Simulation summary

HCl* → Cl* + H* on Si-terminated NbSi2(10-12)
functional: harmonic transition-state theory on RPBE//rev-vdW-DF2
remark: the saddle has no imaginary mode on a rigid slab; the saddle is mainly another motion than the bond's breaking
log10 k_fwd (s⁻¹) at 200 °C: 10.7
log10 k_fwd (s⁻¹) at 300 °C: 10.8
log10 k_fwd (s⁻¹) at 400 °C: 11.0
log₁₀(k_−1/s⁻¹), reverse step, per site with θ = 1 for each reacting adsorbate, T = 300 °C: 0.8
base-10 logarithm of the reactive sticking coefficient at 300 °C: -3.4

isolated neutral Be–Zr diatomic system, lowest state found, head-on (180° c.m. scattering), c.m. energies
functional: scalar-relativistic CCSD(T)
remark: not checked against measurements
minimum interatomic separation R_min in a collision at 1 eV: 1.894 Å
minimum interatomic separation R_min in a collision at 3 eV: 1.612 Å
minimum interatomic separation R_min in a collision at 10 eV: 1.282 Å
minimum interatomic separation R_min in a collision at 30 eV: 1.032 Å
minimum interatomic separation R_min in a collision at 100 eV: 0.771 Å
minimum interatomic separation R_min in a collision at 300 eV: 0.543 Å